Calculated properties

CrTiAs2 (#164) was studied in optPBE-vdW, where its energy of formation equals -0.5 eV/atom.
Cd2Hg2ZnTe5 (#8) was studied in HSE06, where its volume equals 34 Å³/atom.
Within PET-OMat-S (machine-learned potential), Ba2Au2Ag2Sn3Ge (C2) is found to have an elastic Debye temperature of 171.6 K.
HfNb2TaN4 (P3m1) was studied in PBEsol, where its computed band gap equals 0.0 eV.
Within r²SCAN, wurtzite aluminum phosphide (-1.6% biaxial strain parallel to (0001)) is found to have a volume of 20 Å³/atom.
LiInRuH6 (P312) was studied in HSE06, where its computed smallest direct gap equals 3.199 eV.
La2Ir2Ni (#71) (+3% biaxial strain parallel to (001)) was studied in HSE06 (remark: without LO-TO splitting), where its top optical phonon equals 206 cm-1.
Experimentally, unstrained AlAs (F-43m) has a smallest direct gap of 3.1 eV. Within TASK, zinc-blende AlAs (F-43m) (+1.5% shear strain between [001] and [110]) is found to have a computed smallest direct gap of 3.705 eV.
Within GFN1-xTB (tight binding), cubic boron arsenide (#216) (+1.6% strain applied along the [110] axis) is found to have an energy relative to the unstrained cell of 3.187 meV/atom and a uniaxial stress, positive in tension of 4.793 GPa.
Ag2HgBr2I2 (P1) was studied in PET-OMat-S (machine-learned potential), where its lowest optical phonon at the zone centre (negative if imaginary) equals 26.00 cm⁻¹.
Within PET-MAD-S 1.6 (machine-learned potential), MgAgZn (#187) is found to have a lowest optical phonon at the zone centre (negative if imaginary) of 82.23 cm⁻¹.
Within HSE06, WAlSeS3 (Amm2) is found to have a computed band gap of 0.0 eV.
Within HSE06, LaHf2Cu3In6 (#12) is found to have a volume of 21 Å³/atom.
Within r2SCAN+rVV10, TaNi2Si2 (I4/mmm) is found to have a density of states within about 0.2 eV of the Fermi level of 0.441 states/eV per atom.
Within PBEsol, LaZrCo2Si2 (#164) is found to have a density of states within about 0.2 eV of the Fermi level of 0.795 states/eV per atom.
Within r²SCAN, Cs2NaLuI6 (#225) is found to have an energy of formation of -1.8 eV/atom.